r²SCAN+U predicts that Co2GeO3 (space group P-1, No. 2) (calculated at 600 K) has a κph ∥ a of 2.5 W/(m·K), a κL along b of 1.9 W/(m·K) and a c-axis phonon thermal conductivity kph of 2.8 W/(m·K). r2SCAN meta-GGA predicts that Ba2PN3 (space group P-1, No. 2) (calculated at 300 K) has a κph ∥ a of 1.5 W/(m·K), a κL along b of 1.9 W/(m·K) and a c-axis phonon thermal conductivity kph of 1.8 W/(m·K). r2SCAN meta-GGA gives KLaPdO3 (space group C2/m) (at 300 K) a lattice thermal conductivity of 3.9 W/(m·K), a lattice thermal conductivity without isotope scattering of 3.9 W/(m·K), a polycrystalline lattice thermal conductivity (100 nm grain size) of 2.6 W/(m·K), a phononic thermal diffusivity of 1.7 mm²/s, a CV of 2.22 MJ/(m³ K) and a Cv-weighted anharmonic phonon linewidth as % of frequency of 4.3. r²SCAN+rVV10 gives Y4SnTe4 (space group C2/m, No. 12) (calculated at 600 K) (remark: metallic, and in good metals electrons carry most of the heat; the lattice part leaves out scattering by electrons, so may be too high) a κph ∥ a of 1.7 W/(m·K), a κL along b of 3.0 W/(m·K) and a c-axis phonon thermal conductivity kph of 1.9 W/(m·K). r2SCAN meta-GGA predicts that Sc2SiS (space group R-3m, No. 166) (calculated at 300 K) (remark: metallic, and in good metals electrons carry most of the heat; the lattice part leaves out scattering by electrons, so may be too high) has a lattice thermal conductivity of 15 W/(m·K), a lattice thermal conductivity without isotope scattering of 16 W/(m·K), a polycrystalline lattice thermal conductivity (100 nm grain size) of 12 W/(m·K), a phononic thermal diffusivity of 8.0 mm²/s, a CV of 1.93 MJ/(m³ K) and a Cv-weighted anharmonic phonon linewidth as % of frequency of 0.67. r²SCAN+rVV10 gives Ni2P2Se3S3 (space group P1, No. 1) (calculated at 300 K) a κph ∥ a of 9.6 W/(m·K), a κL along b of 9.2 W/(m·K) and a c-axis phonon thermal conductivity kph of 2.3 W/(m·K). r2SCAN meta-GGA gives AlSiCN (space group P3m1, No. 156) (calculated at 600 K) a lattice thermal conductivity of 110 W/(m·K), a lattice thermal conductivity without isotope scattering of 110 W/(m·K), a polycrystalline lattice thermal conductivity (100 nm grain size) of 52 W/(m·K), a phononic thermal diffusivity of 33 mm²/s, a CV of 3.38 MJ/(m³ K) and a Cv-weighted anharmonic phonon linewidth as % of frequency of 0.48. r2SCAN meta-GGA predicts that PdAu2O4 (space group P4/ncc, No. 130) (calculated at 600 K) (remark: metallic, and in good metals electrons carry most of the heat; the lattice part leaves out scattering by electrons, so may be too high) has a lattice thermal conductivity of 7.4 W/(m·K), a lattice thermal conductivity without isotope scattering of 7.4 W/(m·K), a polycrystalline lattice thermal conductivity (100 nm grain size) of 5.6 W/(m·K), a phononic thermal diffusivity of 2.5 mm²/s, a CV of 2.99 MJ/(m³ K) and a Cv-weighted anharmonic phonon linewidth as % of frequency of 1.5.